{"compound": "intermetallic V8Mo4Cr", "space_group": "No. 12", "method": "DFT-r2SCAN", "C_abs/V of a small sphere in water (400–700 nm) [μm²/μm³]": 10, "C_abs/V of a small sphere in water (700–1350 nm) [μm²/μm³]": 3.9}
{"compound": "lanthanum nickel phosphide La2Ni8P", "space_group": "No. 38", "method": "DFT-r2SCAN", "shear elastic modulus [GPa]": 54.3, "elastic modulus [GPa]": 144, "transverse contraction ratio": 0.33, "density [g/cm3]": 8.13, "K [GPa]": 141, "A^U": 0.38}
{"compound": "intermetallic RhAuZn6", "space_group": "No. 69", "method": "DFT-r2SCAN", "ε_2^inter(3 eV)": 12, "ε_2^inter(5 eV)": 7.0}
{"compound": "rubidium mercury gold sulfide RbHgAuS2", "space_group": "No. 13", "method": "r²SCAN + SOC", "spin-splitting energy ΔE (VB) [meV]": 0.00, "valence-band spin-splitting coefficient α [eV Å]": 0.00, "conduction-band spin splitting [meV]": 0.00, "coefficient α of the linear-in-k spin splitting in the conduction band [eV Å]": 0.00}